First-principles data

SCAN gives beta-MgPd₃ (space group Pm3̄m, #221) (remark: doubtful) an average Fermi velocity of 3.480 10⁵ m/s.
DFT-PBE gives cubic PdCd₃ (space group Pm3̄m, #221) an average Fermi velocity of 11.39 10⁵ m/s, a G_H of 23.46 GPa, a Young's modulus (Voigt–Reuss–Hill average) of 64.30 GPa, an elastic constant C11 of 97.83 GPa, an elastic constant C12 of 74.91 GPa and an elastic constant C44 of 37.76 GPa.
DFT-PBE gives trigonal CoZnO₂ (space group P3m1, #156) (biaxially strained by +1.5% in the (0001) plane) (remark: not the ground state) an average Fermi velocity of 1.064 10⁵ m/s, a largest atomic spin magnetic moment of 2.394 μB, an E(ε) − E(0) of 2.724 meV atom⁻¹ and a mean in-plane stress σ_∥ (positive = tensile) of 2.929 GPa.
revPBE predicts that hexagonal InBi (space group P6₃/mmc, #194) has an average Fermi velocity of 7.656 10⁵ m/s and a relative energy E_rel (reference: P4/nmm structure) of 89.99 meV atom⁻¹.